Calculated properties

Crystal, Space group, measured, Functional, Remark, Heat of formation [eV/atom]
MgCd3O4, P3m1, -, SevenNet-0 (machine-learned potential), -, -1.41
HgZnSSe, P3m1, -, MACE-MPA-0 (machine-learned potential), -, -0.43
CdHgSeTe, R3m, -, PET-OMat-S (machine-learned potential), -, -0.33
BiSb3Te6, Pm, -, PET-OMat-S+D3(BJ) (machine-learned potential), -, -0.15
SnGe2S5O, P1, -, MACE-MPA-0+D3(BJ) (machine-learned potential), -, -0.55
CoAgAl, I4mm, -, GGA-PBE, -, -0.08
HfZr3Al12, Amm2, -, GGA-PBE, doubtful: it relaxed to a cell whose proportions differ from the given one's by over 8%, -0.47
Ni2InSb, Pmn21, -, MACE-MPA-0 (machine-learned potential), -, -0.14
SnSiO4, P-421m, -, MACE-MPA-0 (machine-learned potential), -, -2.20
TiGe3N4O2, P1, -, AM05, doubtful: it includes the strain energy of another functional's geometry, -0.95
α-disodium disulfide, -, "formation enthalpy = -397 kJ/mol for Na2S2, or -1.029 eV/atom (298 K)", MACE-MPA-0+D3(BJ) (machine-learned potential), -, -0.97
ferroelectric LiNbO3, R3c, formation enthalpy = -2.774 eV/atom, GGA-PBEsol, -, -2.64
ZnZrO3, C2/m, -, PW91, -, -2.65
LaNi2SnSi, I4mm, -, LDA, doubtful: it includes the strain energy of another functional's geometry, -0.66
Mg2Co, P6222, -, GGA-PBEsol, -, 0.07
InGaAl2Se6, R3, -, GGA-PBE, -, -0.60
SnGe5C6, Cm, -, PET-OMAD-S (machine-learned potential), -, 0.47
1T-HfSe2, P-3m1, -, r2SCAN+rVV10, doubtful: it includes the strain energy of another functional's geometry, -1.55
TaS, P-6m2, -, PW91, doubtful: it includes the strain energy of another functional's geometry, -0.69
Pb2AlTaO6, Fm-3m, -, MACE-MPA-0 (machine-learned potential), -, -2.36
barium aluminum tantalate (Ba2AlTaO6), Fm-3m, -, r²SCAN, -, -3.30
B2CTe, R3m, -, PET-OMat-S (machine-learned potential), doubtful: it includes the strain energy of another functional's geometry, 0.74
Ga5AlP4As2, P3m1, -, PET-MAD-S 1.6 (machine-learned potential), -, -0.51
SnSi4Ge2C3, Cm, -, PET-OMAD-S (machine-learned potential), -, 0.24
TaPbS2, P63/mmc, -, MACE-MPA-0 (machine-learned potential), -, -0.89
BiTaTe4, Pmn21, -, PET-MAD-S 1.6 (machine-learned potential), -, -0.27
CdSnI2Br2, C2/m, -, PET-OMat-S (machine-learned potential), doubtful: it includes the strain energy of another functional's geometry, -0.81
SnSi3, I-42d, -, PET-OMAD-S (machine-learned potential), -, 0.25
SiGe2N4, P1, -, GGA-PBE, doubtful: it includes the strain energy of another functional's geometry, -0.39
In2AlGa2As4Sb, Cm, -, r2SCAN+D3(BJ), doubtful: it includes the strain energy of another functional's geometry, -0.38
Si7C6Ge, Cm, -, PET-OMat-S (machine-learned potential), -, -0.06
rhombohedral bismuth iodide, -, formation enthalpy = -151 kJ/mol (298 K), PBE+D3(BJ), -, -0.80